Calculated properties

According to r2SCAN meta-GGA, a neutral Zr vacancy defect (next to 6 N) in monoclinic Hf3Zr2C2N3 (Cm) (30-site supercell, all Δμ = 0 relative to the elemental phases) has a defect formation energy of 3.17 eV.
At the r2SCAN meta-GGA level, a (10-10)-oriented surface of hexagonal Pd6SiSb2 (P-62m) (6.0 Å thick layer) shows a density of states within about 0.2 eV of the Fermi level of 0.494 states/eV per atom.